First-principles data

MnAu4Al2 (I4/mmm) / DFT (r2SCAN) / electronic density of states near the Fermi level (within about 0.4 eV): 0.358 states/eV per atom / max. atomic spin moment ms: 3.885 μB
cubic Hf3N4, Mn at the Hf position (MnHf), 16.7% Mn / DFT (PBEsol) / total spin moment per cell: 3 μB / max. atomic spin moment ms: 2.394 μB
Co9Se8 (I4/mmm), neutral missing Se atom (VSe) (4-fold site), 34-atom cell / DFT (r2SCAN) (remark: doubtful) / electronic density of states near the Fermi level (within about 0.4 eV): 0.591 states/eV per atom / spin polarisation of the electronic states near the Fermi level: 8.12 % / total spin moment per cell: 4.204 μB / max. atomic spin moment ms: 1.910 μB
RhTeS2 (R-3m), (10-10) surface, 10.2 Å film / DFT (r2SCAN) / electron work function: 5.02 eV
Cs2SiH6 (Fm-3m), (110) surface, 8.9 Å film / HISS+SOC / E_vac − E_CBM: 1.63 eV
Mn6FeCo (P4/mmm), Zn at the Co position (ZnCo), 1 in 4 / DFT (PBEsol) (remark: doubtful) / substitutional energy: 0.53 eV
CsRbTlSb (Imm2), (010) surface plane, 6.2 Å film / r2SCAN+SOC / ionisation energy: 1.37 eV
Co2PdNi2 (R3m) / DFT (PBEsol) / B0: 225 GPa
Na4Lu4SeS7 (R3m) / PET-OMAD-S (machine-learned potential) / average volume per atom: 21.6 Å³ per atom
Rh4Pd, (001) slab, about 14 Å thick ({110} on the underlying cubic axes) / DFT (r2SCAN) / electronic density of states near the Fermi level (within about 0.2 eV): 1.629 states/eV per atom
HgCrF6 (R-3), neutral missing Cr atom (VCr), 32-atom cell / B1WC / calculated HOMO-LUMO energy gap ΔEHL: 0.000 eV / total spin moment per cell: 2 μB / max. atomic spin moment ms: 1.018 μB
In3GaP2As2 (R3m) / HISS / calculated largest gap near EF: 1.102 eV / calculated HOMO-LUMO energy gap ΔEHL: 1.102 eV
MnFe2Co (Pmm2), (110) surface plane, 5.7 Å film / hybrid DFT (HSE06) / net spin moment: 2.98 μ_B/atom
CsKNaP (P-3m1), neutral antisite K on the Na sublattice (KNa), 32-atom cell, from the pure elements / DFT (PBEsol) / defect formation energy: 0.38 eV
BaSiO3 (P212121), Cr substituting for Si, 1 in 8 / hybrid DFT (HSE06) (remark: doubtful: two programs disagree under PBEsol) / max. atomic spin moment ms: 1.607 μB
ScI3 (R-3) / vdW-DF2 (remark: doubtful: it includes the strain energy of another functional's geometry) / ΔHf: -1.58 eV per atom [experiment: formation enthalpy = -552 kJ/mol (FeCl3 type, 298 K)]